Calculated properties

Rh(CH$_2$CHCH$_2$)(CO) + Si$_2$H$_6$ → Rh(CH$_2$CHCH$_2$)(SiH$_3$)$_2$(CO) (gas phase, oxidative addition) by PW6B95-D3(BJ)//ωB97X-D3(BJ) (remark: the same calculation in ωB97M-V missed its lab check on transition metals' reaction enthalpies; the bond is only partly broken in the product) -> H(products) − H(reactants) at 298 K -168.3 kJ mol⁻¹
Rh(CH$_3$)(PF$_3$)$_2$ on Rh(211) by rev-vdW-DF2 (remark: some starts fell apart, so it may be short-lived) -> minimum Rh(ads)-Rh(surf) bond distance 2.66 Å, minimum adsorbate–surface C–Rh distance 2.23 Å, minimum adsorbate–surface H–Rh distance 1.89 Å, minimum adsorbate–surface P–Rh distance 2.25 Å, r(Rh–C) within the adsorbate 2.17 Å, r(C–H) within the adsorbate 1.20 Å
Cu in place of one Ir atom in the top plane of the Ir(111) surface by rev-vdW-DF2 -> z(Cu) − z(top atoms of clean surface) 0.09 Å, off-site displacement of Cu 0.09 Å, closest copper–iridium contact distance 2.75 Å, q$_{Bader}$(Cu) 0.27 e, maximum atomic displacement d$_{max}$ in the host 0.03 Å
aqueous oxidation of the Si-Si bond of SiH2(OH)-Si(SiH3)2GeH3 (a cluster model of SiGe) by peracetic acid, 3 further explicit waters, etchant at 1 mol/L, an alternative to the lowest path found, one-step oxidation by PBE0-D3(BJ)/SMD//B3LYP-D4 (remark: this method missed its lab check) -> free energy of activation ΔG$_{act}$ (25 °C, max. rise from reactants or any prior minimum) 81.8 kJ mol⁻¹
C in place of N at the 180° domain wall on (10-10) in wurtzite AlN, the zigzag inversion boundary IDB*, charge -1, one defect per 185 Å² of wall, wall moving held flat by r2SCAN on r2SCAN+rVV10 geometries (remark: not checked against measurements; uncorrected for its images' field, which can attract the wall) -> energy barrier for the domain wall to step through the defect in the easier direction 5.669 eV, E$_b$ (wall step through the defect, harder direction) 5.763 eV, overall barrier to wall passage through the defect, lower-barrier direction 6.050 eV, overall migration barrier of the domain wall past the defect in the harder direction 6.070 eV
zinc oxide, O-site C ($\mathrm{C_{O}}$), charge -1, Cs symmetry, local vibrational mode: the 3rd highest of 3 by r2SCAN meta-GGA (remark: may lie within the host's longitudinal optical band) -> mode kinetic energy fraction on the defect C 0.68, squared amplitude of the normalized mass-weighted eigenvector on a Zn atom 1.95 Å from the defect C 0.02, squared amplitude of the normalized mass-weighted eigenvector on a Zn atom 1.96 Å from the defect C 0.02, vibration angle of the defect's C atom with respect to the c-axis 79 °
orthorhombic Hf1 Sb1 (space group No. 63), r2SCAN structure, axes a < b < c by DFT (PBEsol) -> resistivity–mean free path product for transport along a, constant-λ approximation 27.4 ×10⁻¹⁶ Ω m², ρ₀λ product along b (constant mean free path approximation) 29.8 ×10⁻¹⁶ Ω m², (ρ₀λ)_c, constant mean free path 25.9 ×10⁻¹⁶ Ω m², resistivity-mean free path product ρλ in the constant-λ approximation (from the orientationally averaged conductivity) 27.6 ×10⁻¹⁶ Ω m²
orthorhombic La3 Pd5 Si1 (space group No. 74), r2SCAN structure, axes a < c < b by LAK + Boltzmann transport with a constant mean free path (remark: not checked against measurements) -> orbital MR (B ⊥ I, Bλ = 100 T nm, three-axis average) 3.0 %, orbital MR (B ⊥ I, Bλ = 1000 T nm, three-axis average) 72 %, longitudinal orbital MR (three-axis average, field × mean free path = 100 T nm) 1.5 %, longitudinal orbital MR (three-axis average, field × mean free path = 1000 T nm) 32 %